Computed values

α-quartz silicon dioxide, Hf_Si-Naᵢ complex by HSE06 hybrid DFT (remark: the host may rearrange around Hf_Si–Na_i(-1); the host may rearrange around Na_i(-1)) => binding energy (positive if they attract) (Fermi level at the conduction band's bottom) 1.12 eV
wurtzite zinc(II) oxide (P6₃mc, no. 186), V_O-V_O complex by HSE06 hybrid DFT => binding energy (positive if they attract) (Fermi level at mid-gap) -0.45 eV, binding energy (positive if they attract) (Fermi level at the conduction band's bottom) -0.05 eV, binding energy (positive if they attract) (between neutral defects) -0.05 eV